First-principles data

Formula, Symmetry, Method, Result
MgFeRhO4, P4122, r2SCAN+U, ⟨q_Bader⟩(Mg) 1.75 e; ⟨q_Bader⟩(Fe) 1.91 e; ⟨q_Bader⟩(Rh) 1.35 e; ⟨q_Bader⟩(O) -1.25 e
SrScB12, P4/mmm, r²SCAN, ρλ figure of merit along the worst transport axis 55.6 ×10⁻¹⁶ Ω m²
Ta5Ga2Ge, I4/mcm, r²SCAN, unsigned quadrupole coupling constant (QCC) of Ge 18.6 MHz; highest ν_NQR(Ge) 3.10 MHz
Au8In2Ga, Immm, r²SCAN, "L* 86; colour parameter a* 0.00; color parameter b* 3; CIE 1976 a,b chroma 3"
Sc3Rh2PtGa3, P-62m, r²SCAN, Pt–Ga nearest-neighbor distance 2.59 Å; Rh–Ga nearest-neighbor distance 2.62 Å; Sc–Rh nearest-neighbor distance 2.78 Å
MgNiIn2, Cmcm, r²SCAN, shear modulus μ 28.9 GPa; E-modulus 77.2 GPa; Poisson ratio 0.33; density ρ 6.78 g cm⁻³; bulk modulus (K) 77.2 GPa; universal anisotropy factor A_U 0.61
Hf3Ga3Al, Cmcm, r²SCAN, "L* 74; colour parameter a* 2; color parameter b* 4; CIE 1976 a,b chroma 4"
Ca7Cu3, P63mc, r²SCAN, mean atoms-in-molecules (AIM) basin volume for Ca 21.6 Å^3; mean atoms-in-molecules (AIM) basin volume for Cu 50.8 Å^3
BaZnP14, Pnma, r²SCAN, unsigned quadrupole coupling constant (QCC) of Zn 8.45 MHz; highest ν_NQR(Zn) 2.52 MHz
CaSn2O3, Pnma, r2SCAN+rVV10, effective mass of electrons 0.51 m_0
LaPd2SnSb, P4/nmm, r²SCAN, "L* 76; colour parameter a* -2; color parameter b* 13; CIE 1976 a,b chroma 13"
Fe2P3Se, Pm, r²SCAN, magnetic moment 0.0 Bohr magnetons per atom
AcSeCl, Pnma, r2SCAN+rVV10 shifted to the HSE06 gap, theoretical offset of the absorption onset above the band gap 0.73 eV; direct absorption onset at α = 10 μm⁻¹ 4.47 eV; absorption coefficient at 589 nm from direct transitions 0.00 per μm; η_max of an ideal 0.5 μm thick solar cell (direct transitions only) 2.6 %
EuCu2Sb2, P4/nmm, r²SCAN, orbital-resolved DOS at E_F for Eu 5d (eV⁻¹ per Eu atom) 0.19; orbital-resolved DOS at E_F for Eu 4f (eV⁻¹ per Eu atom) 0.64; orbital-resolved DOS at E_F for Cu 3d (eV⁻¹ per Cu atom) 0.11; orbital-resolved DOS at E_F for Sb 5s (eV⁻¹ per Sb atom) 0.037; orbital-resolved DOS at E_F for Sb 5p (eV⁻¹ per Sb atom) 0.40
La2MgIr4As3, P-4m2, r²SCAN, unscreened Drude plasma frequency ħω_p 3.06 eV; first (lowest) plasmon energy 16.03 eV; solar absorptivity of the opaque material 51 %; T_vis of a 10 nm film 26 %; bandwidth of hyperbolic dispersion 0.00 eV; average interband contribution to Im(ε) in the 800–2500 nm range 25
Cs2HgBr3Cl, Immm, HSE06, theoretical energy gap 2.1 eV
U3Rh4Sn13, Pm-3n, r²SCAN, magnetic moment 0.0 Bohr magnetons per atom
cubic SiP2O7, Pa-3, r2SCAN shifted to the HSE06 gap, direct absorption onset at α = 10 μm⁻¹ 9.70 eV; absorption coefficient at 589 nm from direct transitions 0.00 per μm; η_max of an ideal 0.5 μm thick solar cell (direct transitions only) 0.0 %
FeRh2Se4, Cm, r²SCAN, B_0 92 GPa
Ag12GaSn3, P4/mmm, r²SCAN, "L* 88; colour parameter a* 9; color parameter b* 11; CIE 1976 a,b chroma 14"
Y2FeAuC, P4/mmm, r²SCAN, interband contribution to ε_2 at 0.5 eV 49; interband contribution to ε_2 at 0.75 eV 28; interband contribution to ε_2 at 1 eV 22; interband contribution to ε_2 at 1.25 eV 14; interband contribution to ε_2 at 1.5 eV 9.8; interband contribution to ε_2 at 2 eV 19
YMgSn, I4/mmm, r²SCAN, Mg–Sn nearest-neighbor distance 3.08 Å; Y–Sn nearest-neighbor distance 3.15 Å
MgTi2FeIr2Al2, P-4m2, r²SCAN, d ln M/d ln V 2.73; bulk modulus (K) 165 GPa
Cu6ScO8I, Fm-3m, r²SCAN, Cu–O nearest-neighbor distance 1.91 Å; Sc–O nearest-neighbor distance 2.22 Å; Cu–I nearest-neighbor distance 3.22 Å